crystal, system, theory, remark, net Rh atom uptake per ALD cycle at 200 °C [atoms/nm²]
"thermal ALD of Rh on Rh(100) from [RhCl(CO)2]2, then H2O", "doses: 10 Pa for 2 s then 100 Pa for 10 s, with 5 s purges", a mean-field microkinetic model on optB88-vdW//rev-vdW-DF2 (worse than guessing on published processes), "this model missed its lab check; the model has no sink for the precursor's carbon, so any that stays limits growth; saturation is unsure, as dense layers rebuild the surface; self-limited growth", 4.5